DFT results

Calculations on an In atom (with a share of the trapped electrons; neighbours O at 2.07, 2.17 and 2.24 Å; nearest metal In at 2.91 Å; 1.82 Å from the defect) at an O vacancy (charge 0; the missing O was bonded to 2 In, 1 Ga and 1 Zn; nearest metals In at 1.8 Å, In at 1.9 Å, Ga at 2.2 Å, Zn at 2.5 Å and Ga at 3.6 Å) in amorphous In-Ga-Zn oxide (In:Ga:Zn = 1:3:2) with r2SCAN (remark: not checked against measurements; a learned potential made the glass; with the core hole its sign may differ) yield an initial-state In 1s core-level binding energy shift relative to the In average in the defect-free film of 0.22 eV and an In 1s binding energy shift without final-state effects, relative to the same atom in the absence of the defect of -0.03 eV. With r2SCAN, we obtain for an In atom (bonded to 5 O; 3.95 Å from the defect) at interstitial H (charge -1; as H on metal; nearest metals In at 1.8 Å, In at 2.1 Å, In at 3.1 Å, In at 3.5 Å and In at 3.7 Å) in amorphous In-Ga oxide (In:Ga = 3:1) (remark: not checked against measurements; a learned potential made the glass; usually not the lowest form at this charge; without the cell's charged background, about 0.2 eV higher per unit of positive charge; with the core hole its sign may differ) an initial-state In 1s core-level binding energy shift relative to the In average in the defect-free film of 0.12 eV and an In 1s binding energy shift without final-state effects, relative to the same atom in the absence of the defect of -0.04 eV. Calculations on an In atom (bonded to 5 O; 2.68 Å from the defect) at an O vacancy (charge +2; the missing O was bonded to 1 In and 3 Zn; nearest metals Zn at 2.2 Å, Zn at 2.6 Å, In at 2.7 Å, Zn at 2.7 Å and Zn at 3.3 Å) in amorphous In-Ga-Zn oxide (In:Ga:Zn = 3:1:1) with r2SCAN (remark: not checked against measurements; a learned potential made the glass; without the cell's charged background, about 0.2 eV higher per unit of positive charge; with the core hole its sign may differ) yield an initial-state In 1s core-level binding energy shift relative to the In average in the defect-free film of 0.65 eV and an In 1s binding energy shift without final-state effects, relative to the same atom in the absence of the defect of 0.21 eV. Calculations on an In atom (bonded to 4 O; to 5 O without the defect; 2.61 Å from the defect) at an O vacancy holding one H (charge +1; as H on metal; the missing O was bonded to 3 In and 1 Zn; nearest metals Zn at 2.1 Å, In at 2.1 Å, In at 2.6 Å, In at 3.1 Å and In at 3.2 Å) in amorphous oxide of In and Zn in the atomic ratio 1:2 with r2SCAN (remark: not checked against measurements; a learned potential made the glass; without the cell's charged background, about 0.2 eV higher per unit of positive charge; with the core hole its sign may differ) yield an initial-state In 1s core-level binding energy shift relative to the In average in the defect-free film of 0.03 eV and an In 1s binding energy shift without final-state effects, relative to the same atom in the absence of the defect of 0.24 eV. With r2SCAN, we obtain for an In atom (bonded to 4 O; to 6 O without the defect; 2.53 Å from the defect) at an O vacancy (charge +2; the missing O was bonded to 2 In and 2 Zn; nearest metals Zn at 2.3 Å, In at 2.5 Å, Zn at 3.1 Å, Ga at 3.3 Å and In at 3.3 Å) in amorphous InGaZnO4 of low density (5.24 g/cm³) (remark: not checked against measurements; a learned potential made the glass; without the cell's charged background, about 0.2 eV higher per unit of positive charge; with the core hole its sign may differ) an initial-state In 1s core-level binding energy shift relative to the In average in the defect-free film of 0.49 eV and an In 1s binding energy shift without final-state effects, relative to the same atom in the absence of the defect of 0.37 eV. Calculations on an In atom (bonded to 5 O; to 6 O without the defect; 2.33 Å from the defect) at an O vacancy holding one H (charge +1; as H on metal; the missing O was bonded to 3 In; nearest metals In at 2.0 Å, In at 2.3 Å, In at 2.4 Å, In at 3.1 Å and In at 3.6 Å) in amorphous In-Ga-Zn oxide (In:Ga:Zn = 10:1:1) with r2SCAN (remark: not checked against measurements; a learned potential made the glass; without the cell's charged background, about 0.2 eV higher per unit of positive charge; with the core hole its sign may differ) yield an initial-state In 1s core-level binding energy shift relative to the In average in the defect-free film of 0.58 eV and an In 1s binding energy shift without final-state effects, relative to the same atom in the absence of the defect of 0.30 eV. With r2SCAN, we obtain for an In atom (bonded to 6 O; 3.87 Å from the defect) at an O vacancy holding one H (charge +1; as H on metal; the missing O was bonded to 3 In; nearest metals In at 2.1 Å, In at 2.2 Å, In at 2.4 Å, In at 3.1 Å and In at 3.2 Å) in amorphous multicomponent oxide with In, Ga and Zn cations in a mole ratio of 4:2:3 (remark: not checked against measurements; a learned potential made the glass; without the cell's charged background, about 0.2 eV higher per unit of positive charge; with the core hole its sign may differ) an initial-state In 1s core-level binding energy shift relative to the In average in the defect-free film of 0.25 eV and an In 1s binding energy shift without final-state effects, relative to the same atom in the absence of the defect of 0.14 eV. With r2SCAN, we obtain for an In atom (bonded to 5 O; 3.47 Å from the defect) at interstitial H (charge +1; as a hydroxyl; nearest metals Ga at 2.4 Å, In at 2.6 Å, In at 2.6 Å, In at 2.9 Å and Ga at 3.2 Å) in amorphous multicomponent oxide with In, Ga and Zn cations in a mole ratio of 4:1:1 (remark: not checked against measurements; a learned potential made the glass; without the cell's charged background, about 0.2 eV higher per unit of positive charge; with the core hole its sign may differ) an initial-state In 1s core-level binding energy shift relative to the In average in the defect-free film of -0.31 eV and an In 1s binding energy shift without final-state effects, relative to the same atom in the absence of the defect of 0.03 eV. Calculations on an In atom (bonded to 6 O; 3.06 Å from the defect) at interstitial H (charge +1; as a hydroxyl; nearest metals Zn at 2.4 Å, Ga at 2.5 Å, In at 2.6 Å, In at 2.7 Å and In at 2.7 Å) in amorphous In-Ga-Zn oxide (In:Ga:Zn = 2:1:1) with r2SCAN (remark: not checked against measurements; a learned potential made the glass; without the cell's charged background, about 0.2 eV higher per unit of positive charge; with the core hole its sign may differ) yield an initial-state In 1s core-level binding energy shift relative to the In average in the defect-free film of -0.14 eV and an In 1s binding energy shift without final-state effects, relative to the same atom in the absence of the defect of 0.21 eV. With r2SCAN, we obtain for an In atom (bonded to 6 O; 3.92 Å from the defect) at an O vacancy holding one H (charge -1; as H on metal; the missing O was bonded to 1 In and 3 Zn; nearest metals Zn at 1.6 Å, Zn at 1.8 Å, In at 2.0 Å, Zn at 2.1 Å and Zn at 3.5 Å) in amorphous In-Ga-Zn oxide (In:Ga:Zn = 1:1:4) (remark: not checked against measurements; a learned potential made the glass; it may ionize in a larger cell; metals trap two of the electrons, and in HSE06 such forms are almost never as stable as charge +1; without the cell's charged background, about 0.2 eV higher per unit of positive charge; with the core hole its sign may differ) an initial-state In 1s core-level binding energy shift relative to the In average in the defect-free film of -0.03 eV and an In 1s binding energy shift without final-state effects, relative to the same atom in the absence of the defect of 0.06 eV. With r2SCAN, we obtain for an In atom (bonded to 4 O; to 5 O without the defect; 3.34 Å from the defect) at an O vacancy (charge +2; the missing O was bonded to 3 In; nearest metals In at 2.1 Å, In at 2.5 Å, In at 3.3 Å, In at 3.4 Å and In at 3.5 Å) in amorphous In2O3 (remark: not checked against measurements; a learned potential made the glass; includes a lasting rearrangement of the glass; without the cell's charged background, about 0.2 eV higher per unit of positive charge; with the core hole its sign may differ) an initial-state In 1s core-level binding energy shift relative to the In average in the defect-free film of 0.24 eV and an In 1s binding energy shift without final-state effects, relative to the same atom in the absence of the defect of 0.42 eV. With r2SCAN, we obtain for an In atom (bonded to 5 O; 2.91 Å from the defect) at interstitial H (charge -1; as a hydroxyl; nearest metals In at 2.6 Å, Ga at 2.7 Å, In at 2.8 Å, In at 2.9 Å and In at 2.9 Å) in amorphous multicomponent oxide with In, Ga and Zn cations in a mole ratio of 2:2:1 (remark: not checked against measurements; a learned potential made the glass; the structure isn't a minimum in HSE06; metals trap two of the electrons, and in HSE06 such forms are almost never as stable as charge +1; includes a lasting rearrangement of the glass; without the cell's charged background, about 0.2 eV higher per unit of positive charge; with the core hole its sign may differ) an initial-state In 1s core-level binding energy shift relative to the In average in the defect-free film of 0.18 eV and an In 1s binding energy shift without final-state effects, relative to the same atom in the absence of the defect of 0.01 eV. With r2SCAN, we obtain for an In atom (bonded to 6 O; to 7 O without the defect; 3.96 Å from the defect) at an O vacancy holding one H (charge -1; as H on metal; the missing O was bonded to 1 In and 3 Zn; nearest metals Zn at 1.6 Å, Zn at 1.8 Å, In at 2.0 Å, Zn at 2.2 Å and Zn at 3.1 Å) in amorphous In-Ga-Zn oxide (In:Ga:Zn = 5:1:6) (remark: not checked against measurements; a learned potential made the glass; it may ionize in a larger cell; metals trap two of the electrons, and in HSE06 such forms are almost never as stable as charge +1; without the cell's charged background, about 0.2 eV higher per unit of positive charge; with the core hole its sign may differ) an initial-state In 1s core-level binding energy shift relative to the In average in the defect-free film of -0.05 eV and an In 1s binding energy shift without final-state effects, relative to the same atom in the absence of the defect of -0.07 eV. With r2SCAN, we obtain for an In atom (bonded to 5 O; 3.55 Å from the defect) at an O vacancy holding one H (charge +1; as H on metal; the missing O was bonded to 3 In; nearest metals In at 1.8 Å, In at 2.1 Å, In at 3.5 Å, In at 3.6 Å and In at 3.6 Å) in amorphous In-Zn oxide (In:Zn = 2:1) (remark: not checked against measurements; a learned potential made the glass; includes a lasting rearrangement of the glass; without the cell's charged background, about 0.2 eV higher per unit of positive charge; with the core hole its sign may differ) an initial-state In 1s core-level binding energy shift relative to the In average in the defect-free film of 0.32 eV and an In 1s binding energy shift without final-state effects, relative to the same atom in the absence of the defect of 0.02 eV. Calculations on an In atom (with a share of the trapped electrons; neighbours O at 2.14, 2.15, 2.19, 2.25 and 2.41 Å; nearest metal In at 2.85 Å; 1.7 Å from the defect) at an O vacancy (charge 0; the missing O was bonded to 2 In, 1 Ga and 1 Zn; nearest metals In at 1.5 Å, In at 1.7 Å, Ga at 2.3 Å, Zn at 2.9 Å and Ga at 3.4 Å) in amorphous multicomponent oxide with In, Ga and Zn cations in a mole ratio of 3:1:2 with r2SCAN (remark: not checked against measurements; a learned potential made the glass; includes a lasting rearrangement of the glass; with the core hole its sign may differ) yield an initial-state In 1s core-level binding energy shift relative to the In average in the defect-free film of 0.11 eV and an In 1s binding energy shift without final-state effects, relative to the same atom in the absence of the defect of 0.35 eV. With r2SCAN, we obtain for an In atom (bonded to 6 O; 3.42 Å from the defect) at an O vacancy holding two H (charge 0; as two H on metals; the missing O was bonded to 2 In and 2 Zn; nearest metals Zn at 2.1 Å, Zn at 2.2 Å, In at 2.2 Å, In at 2.5 Å and Zn at 3.5 Å) in amorphous multicomponent oxide with In, Ga and Zn cations in a mole ratio of 1:1:2 (remark: not checked against measurements; a learned potential made the glass; with the core hole its sign may differ) an initial-state In 1s core-level binding energy shift relative to the In average in the defect-free film of 0.06 eV and an In 1s binding energy shift without final-state effects, relative to the same atom in the absence of the defect of 0.07 eV. Calculations on an In atom (bonded to 5 O; 3.42 Å from the defect) at interstitial H (charge +1; as a hydroxyl; nearest metals In at 2.6 Å, In at 2.6 Å, In at 2.7 Å, In at 2.8 Å and In at 2.8 Å) in amorphous oxide of In and Zn in the atomic ratio 1:1 with r2SCAN (remark: not checked against measurements; a learned potential made the glass; includes a lasting rearrangement of the glass; without the cell's charged background, about 0.2 eV higher per unit of positive charge; with the core hole its sign may differ) yield an initial-state In 1s core-level binding energy shift relative to the In average in the defect-free film of -0.06 eV and an In 1s binding energy shift without final-state effects, relative to the same atom in the absence of the defect of 0.14 eV. With r2SCAN, we obtain for an In atom (bonded to 6 O; 3.35 Å from the defect) at an O vacancy (charge +2; the missing O was bonded to 1 In, 1 Ga and 2 Zn; nearest metals Zn at 2.0 Å, Zn at 2.3 Å, In at 2.6 Å, Ga at 2.9 Å and Ga at 3.2 Å) in amorphous multicomponent oxide with In, Ga and Zn cations in a mole ratio of 5:1:3 (remark: not checked against measurements; a learned potential made the glass; includes a lasting rearrangement of the glass; without the cell's charged background, about 0.2 eV higher per unit of positive charge; with the core hole its sign may differ) an initial-state In 1s core-level binding energy shift relative to the In average in the defect-free film of -0.18 eV and an In 1s binding energy shift without final-state effects, relative to the same atom in the absence of the defect of 0.13 eV. With r2SCAN, we obtain for an In atom (bonded to 6 O; 3.49 Å from the defect) at an O vacancy (charge +2; the missing O was bonded to 2 In and 2 Ga; nearest metals In at 2.2 Å, Ga at 2.2 Å, Ga at 2.3 Å, In at 2.4 Å and In at 3.0 Å) in amorphous multicomponent oxide with In, Ga and Zn cations in a mole ratio of 3:2:1 (remark: not checked against measurements; a learned potential made the glass; includes a lasting rearrangement of the glass; without the cell's charged background, about 0.2 eV higher per unit of positive charge; with the core hole its sign may differ) an initial-state In 1s core-level binding energy shift relative to the In average in the defect-free film of 0.24 eV and an In 1s binding energy shift without final-state effects, relative to the same atom in the absence of the defect of 0.04 eV. With r2SCAN, we obtain for an In atom (bonded to 6 O; to 5 O without the defect; 3.60 Å from the defect) at interstitial H (charge -1; as H on metal; nearest metals Ga at 1.7 Å, In at 2.0 Å, In at 2.7 Å, Ga at 3.0 Å and In at 3.6 Å) in amorphous oxide of In and Ga in the atomic ratio 1:1 (remark: not checked against measurements; a learned potential made the glass; usually not the lowest form at this charge; without the cell's charged background, about 0.2 eV higher per unit of positive charge; with the core hole its sign may differ) an initial-state In 1s core-level binding energy shift relative to the In average in the defect-free film of -0.26 eV and an In 1s binding energy shift without final-state effects, relative to the same atom in the absence of the defect of 0.10 eV. With r2SCAN, we obtain for an In atom (neighbours O at 2.02, 2.10, 2.20, 2.37 and 2.42 Å; nearest metal Zn at 3.15 Å; 2.07 Å from the defect) at an O vacancy (charge +2; the missing O was bonded to 2 In and 1 Zn; nearest metals In at 2.1 Å, In at 2.4 Å, Zn at 2.7 Å, Ga at 3.1 Å and Zn at 3.4 Å) in amorphous multicomponent oxide with In, Ga and Zn cations in a mole ratio of 2:1:2 (remark: not checked against measurements; a learned potential made the glass; without the cell's charged background, about 0.2 eV higher per unit of positive charge; with the core hole its sign may differ) an initial-state In 1s core-level binding energy shift relative to the In average in the defect-free film of 0.91 eV and an In 1s binding energy shift without final-state effects, relative to the same atom in the absence of the defect of 0.97 eV. With r2SCAN, we obtain for an In atom (bonded to 5 O; to 6 O without the defect; 2.60 Å from the defect) at an O vacancy holding one H (charge -1; as H on metal; the missing O was bonded to 2 In, 1 Ga and 1 Zn; nearest metals In at 1.5 Å, In at 1.8 Å, In at 2.6 Å, In at 2.8 Å and Ga at 3.4 Å) in amorphous multicomponent oxide with In, Ga and Zn cations in a mole ratio of 2:3:1 (remark: not checked against measurements; a learned potential made the glass; metals trap two of the electrons, and in HSE06 such forms are almost never as stable as charge +1; without the cell's charged background, about 0.2 eV higher per unit of positive charge; with the core hole its sign may differ) an initial-state In 1s core-level binding energy shift relative to the In average in the defect-free film of 0.12 eV and an In 1s binding energy shift without final-state effects, relative to the same atom in the absence of the defect of 0.38 eV. Calculations on an In atom (bonded to 6 O; to 7 O without the defect; 2.65 Å from the defect) at interstitial H (charge -1; as a hydroxyl; nearest metals Ga at 2.4 Å, In at 2.6 Å, In at 2.6 Å, Ga at 2.8 Å and In at 2.9 Å) in amorphous In-Ga oxide (In:Ga = 2:1) with r2SCAN (remark: not checked against measurements; a learned potential made the glass; metals trap two of the electrons, and in HSE06 such forms are almost never as stable as charge +1; without the cell's charged background, about 0.2 eV higher per unit of positive charge; with the core hole its sign may differ) yield an initial-state In 1s core-level binding energy shift relative to the In average in the defect-free film of 0.29 eV and an In 1s binding energy shift without final-state effects, relative to the same atom in the absence of the defect of 0.27 eV. With r2SCAN, we obtain for an In atom (bonded to 6 O; 2.83 Å from the defect) at interstitial H (charge -1; as a hydroxyl; nearest metals Ga at 2.5 Å, In at 2.6 Å, Ga at 2.6 Å, In at 2.8 Å and Ga at 2.9 Å) in amorphous oxide of In and Ga in the atomic ratio 1:2 (remark: not checked against measurements; a learned potential made the glass; metals trap two of the electrons, and in HSE06 such forms are almost never as stable as charge +1; includes a lasting rearrangement of the glass; without the cell's charged background, about 0.2 eV higher per unit of positive charge; with the core hole its sign may differ) an initial-state In 1s core-level binding energy shift relative to the In average in the defect-free film of -0.74 eV and an In 1s binding energy shift without final-state effects, relative to the same atom in the absence of the defect of -0.22 eV.